DFT results

[RPBE] B4IrW(0001) surface (P-6m2): E_ads(O) from RPBE = 0.09 eV
[RPBE] Bi2In5Te(001) surface (Cm) (remark: relaxed again to a volume 11% larger than its try's): E_ads(O) from RPBE = 0.46 eV, ΔE_ads(CO) at the RPBE level = -0.01 eV, RPBE ΔΔE_ads (O − CO) = 0.47 eV